Calculated properties

Crystal & Symmetry & System & Method & Result \\
\hline
Ti2TaZn6 & P6/mmm & (10-10) surface, 12.6 Å film & r2SCAN+SOC & density of states within about 0.2 eV of the Fermi level 0.883 states/eV per atom \\
SnNi2Sb & No. 187 & (11-20)-oriented surface, thickness t = 5.9 Å & vdW-DF & density of states within about 0.2 eV of the Fermi level 0.547 states/eV per atom \\
MgRhPdZn & F-43m & - & r2SCAN+SOC & density of states within about 0.2 eV of the Fermi level 0.294 states/eV per atom; mean Fermi velocity 6.826 10⁵ m/s \\
Nb2TaSc3C6 & No. 12 & (010)-oriented surface, thickness t = 9.5 Å & rev-vdW-DF2 & density of states within about 0.2 eV of the Fermi level 0.250 states/eV per atom \\